Simulation summary

Compound & Space group & System & Theory & Remark & Result \\
\hline
hexagonal AlNiS₇Y₃ & No. 173 & - & r²SCAN and HSE06 & - & maximum thickness-shear electromechanical coupling coefficient k² 2.4 %; maximum e_31,f of a clamped film 0.41 C/m2; highest figure of merit for piezoelectric energy harvesting 1.3 GPa \\
monoclinic FFeNaO₄S & No. 15 & - & r²SCAN+U & - & minimum sulfur–oxygen bond distance d_min 1.48 Å; minimum iron–fluorine bond distance d_min 1.96 Å; minimum sodium–fluorine bond distance d_min 2.19 Å \\
Ni2FePdO6 & R3 & at 600 K & r²SCAN+U & - & phonon frequency below which 50% of the heat is carried for a grain size of 100 nm 100 cm⁻¹; phonon frequency below which 90% of the heat is carried for a grain size of 100 nm 225 cm⁻¹ \\
hexagonal Al₃Ge₂PtSc₃ & No. 189 & - & PBEsol+SOC & - & temperature coefficient of resistivity at 300 K 0.38 % per K; electrical resistivity at 77 K 6.9 uOhm cm; lowest 8 nm nanowire resistivity among the three axes at 300 K 66 uOhm cm; current-weighted MFP at 300 K 4.7 nm; Drude momentum relaxation time at 300 K 10 fs; Wiedemann–Franz electronic thermal conductivity at 300 K 14 W/mK \\
NaNiF3 & Pnma & - & r²SCAN+U & - & specific heat capacity at constant volume c_V (T = 298 K) 0.778 J g⁻¹ K⁻¹ \\
monoclinic Ag₅F₈In & No. 12 & - & r²SCAN+SOC & The undoped crystal's own electrons and holes change the coefficient by 10 μV/K or more up to 10¹⁸ per cm³ at 600 K and up to 10²⁰ at 900 K, and the second set's often at heavier doping and lower temperature too. Those values, of which some even have their sign reversed, hang on the gap, and on giving electrons and holes the same relaxation time. r2SCAN usually makes a gap too narrow. HSE06 gives these bands a gap of 2.23 eV; The holes are so heavy that they may hop rather than move in bands, which the calculation assumes & intrinsic carrier concentration n_i at T = 600 K 9.7e+16 per cm³; intrinsic carrier concentration n_i at T = 900 K 2.5e+18 per cm³ \\
tetragonal IrNdSi₃ & No. 107 & p-type carriers & r²SCAN+SOC & The undoped crystal's own electrons and holes change the coefficient by 10 μV/K or more up to 10²¹ per cm³ at 300 K, up to 10²¹ at 600 K and up to 10²¹ at 900 K, and the second set's often at heavier doping and lower temperature too. Those values hang on the overlap, and on giving electrons and holes the same relaxation time. In the DFT code and without spin-orbit coupling, HSE06 gives these bands no gap & 300 K Seebeck coefficient when doped to 1e+18 carriers per cubic centimeter 2 μV K⁻¹; 300 K Seebeck coefficient when doped to 1e+19 carriers per cubic centimeter 2 μV K⁻¹; 300 K Seebeck coefficient when doped to 1e+20 carriers per cubic centimeter 2 μV K⁻¹; 300 K Seebeck coefficient when doped to 1e+21 carriers per cubic centimeter 4 μV K⁻¹ \\
NdCuW2O8 & P-1 & electrons & HSE & - & 600 K Seebeck coefficient when doped to 1e+18 carriers per cubic centimeter -681 μV K⁻¹; 600 K Seebeck coefficient when doped to 1e+19 carriers per cubic centimeter -483 μV K⁻¹; 600 K Seebeck coefficient when doped to 1e+20 carriers per cubic centimeter -287 μV K⁻¹; 600 K Seebeck coefficient when doped to 1e+21 carriers per cubic centimeter -112 μV K⁻¹ \\